First-principles data

- Al2Pd5Ta (space group I4/mmm): r2SCAN meta-GGA permittivity at 633 nm (ε1) 19, permittivity at 633 nm (ε2) 32
- In3RhZr12 (space group P4/mmm): r2SCAN meta-GGA permittivity at 633 nm (ε1) -5.4, permittivity at 633 nm (ε2) 23
- Mg5Rh6As (space group Immm): r2SCAN meta-GGA permittivity at 633 nm (ε1) -4.2, permittivity at 633 nm (ε2) 18
- AlAgCu2Sc4 (space group R-3m): r2SCAN meta-GGA permittivity at 633 nm (ε1) -0.32, permittivity at 633 nm (ε2) 13
- Pt5Ta3 (space group P4/mmm): r2SCAN meta-GGA permittivity at 633 nm (ε1) 17, permittivity at 633 nm (ε2) 14
- Mn4CuS8 (space group F-43m): r2SCAN meta-GGA permittivity at 633 nm (ε1) 6.4, permittivity at 633 nm (ε2) 11
- Y6RuIr5 (space group Immm): r2SCAN meta-GGA permittivity at 633 nm (ε1) -8.9, permittivity at 633 nm (ε2) 9.8
- Ga3Zn2Ba2 (space group C2/m): r2SCAN meta-GGA permittivity at 633 nm (ε1) 0.40, permittivity at 633 nm (ε2) 15
- Ir3RhV2 (space group Cmmm): r2SCAN meta-GGA permittivity at 633 nm (ε1) 1.7, permittivity at 633 nm (ε2) 50
- UKS2 (space group R-3m): r²SCAN+rVV10 permittivity at 633 nm (ε1) 2.3, permittivity at 633 nm (ε2) 1.5
- Sr3Zn2Sb4 (space group C2/m): r²SCAN+rVV10 permittivity at 633 nm (ε1) 18, permittivity at 633 nm (ε2) 5.0
- SnAu2La (space group Fm-3m): r2SCAN meta-GGA permittivity at 633 nm (ε1) -10, permittivity at 633 nm (ε2) 10